DFT results

Mn5Si3-type Y5Si3, Nb_{Si} defect, 1 in 12; r2SCAN-L; density of states within about 0.4 eV of the Fermi energy 0.682 states/eV per atom
Ti5W3C4 (space group R3m), Hf_{W} defect (site 3 of 3), 1 in 12; DFT (r2SCAN) (remark: doubtful: the average over energy may be far from the value at the Fermi level itself, and can even change the other way); density of states within about 0.4 eV of the Fermi energy 0.637 states/eV per atom
LaAuGa5 (space group P4/mmm); DFT (LDA); density of states within about 0.4 eV of the Fermi energy 0.413 states/eV per atom
Ba2CuGa7 (space group Cmm2); DFT-PBEsol (remark: doubtful); density of states within about 0.4 eV of the Fermi energy 0.345 states/eV per atom
B2 IrAl, Ni_{Ir} defect, 1 in 16; SCAN (remark: doubtful); density of states within about 0.4 eV of the Fermi energy 0.272 states/eV per atom
Sn3Ge3Si2 (space group Pm), Al_{Sn} defect (next to 3 Ge and 1 Sn), 1 in 12; r2SCAN+SOC; density of states within about 0.4 eV of the Fermi energy 0.131 states/eV per atom
Sr2Pt4CuAl3 (space group P-4m2), Ga_{Al} defect (4-fold site), 1 in 12; HSE12; density of states within about 0.4 eV of the Fermi energy 0.356 states/eV per atom
Sc5Co2Au (space group Fmmm); DFT (r2SCAN); density of states within about 0.4 eV of the Fermi energy 0.974 states/eV per atom
L12 MnPt3, Ti_{Mn} defect, 1 in 8; DFT (r2SCAN) (remark: doubtful); density of states within about 0.4 eV of the Fermi energy 0.657 states/eV per atom
Au8Cu3 (space group C2/m); r2SCAN+SOC; density of states within about 0.4 eV of the Fermi energy 0.292 states/eV per atom
CaAlSi (space group I4_1md), Ge_{Si} defect, 1 in 10; DFT (r2SCAN); density of states within about 0.4 eV of the Fermi energy 0.334 states/eV per atom
A15 Ta3Sn; DFT (LDA); density of states within about 0.4 eV of the Fermi energy 1.034 states/eV per atom
TiPt7 (space group C2/m), Ta_{Ti} defect, 1 in 4; r2SCAN+SOC; density of states within about 0.4 eV of the Fermi energy 0.779 states/eV per atom
Y2AuCuSi2 (space group P-6m2), V_{Si}^× defect (next to 3 Au), 24-atom cell; r2SCAN+SOC; density of states within about 0.4 eV of the Fermi energy 0.462 states/eV per atom
MgRhIn2 (space group Cmcm), Mg_{Rh}^× defect, 24-atom cell; DFT-PBEsol; density of states within about 0.4 eV of the Fermi energy 0.403 states/eV per atom
La6As2P3Se (space group P-1), V_{P}^× defect (site 1 of 2), 36-atom cell; DFT (r2SCAN); density of states within about 0.4 eV of the Fermi energy 0.326 states/eV per atom
TiFe6Sn6 (space group P6/mmm), In_{Sn} defect (site 1 of 3), 1 in 18; r2SCAN+rVV10 (remark: not the ground state); density of states within about 0.4 eV of the Fermi energy 0.453 states/eV per atom; spin polarization near the Fermi level -22.31 %; M_tot per cell 46.56 Bohr magnetons; maximum local spin moment 2.673 Bohr magnetons
TiIrGa5 (space group P4/mmm), Hg_{Ga} defect (11-fold site), 1 in 20; v2-sregTM (remark: doubtful: the cells may differ in a second way, such as a distortion that only some of them made, so their differences needn't come from the stated change); density of states within about 0.4 eV of the Fermi energy 0.388 states/eV per atom
BaCd2 (space group Imma); hybrid DFT (HSE06); density of states within about 0.4 eV of the Fermi energy 0.679 states/eV per atom
K8Na3Tl13 (space group R-3m); rMS-RPBEl; density of states within about 0.4 eV of the Fermi energy 0.445 states/eV per atom
Y3NbRu4 (space group P4/mmm); GAM; density of states within about 0.4 eV of the Fermi energy 0.617 states/eV per atom
Ca2PtZn3Ga4 (space group P-4m2), Ga_{Ca}^× defect, 30-atom cell; DFT-PBEsol; density of states within about 0.4 eV of the Fermi energy 0.410 states/eV per atom
Mo5CrC6 (space group Imm2), S substituting for C (next to 1 Cr and 5 Mo), 1 in 12; DFT (r2SCAN); density of states within about 0.4 eV of the Fermi energy 0.241 states/eV per atom
Ca2Rh3Zn (space group R-3m), Ca_{Zn}^× defect, 24-atom cell; DFT-PBEsol; density of states within about 0.4 eV of the Fermi energy 0.841 states/eV per atom